DFT results

We ran r2SCAN+rVV10 on TaMn2Se6 in R-3, #148 and found that its E_exf per unit area is 22.4 meV Å⁻² and its exfoliation energy excluding the vdW contribution is 5.4 meV Å⁻².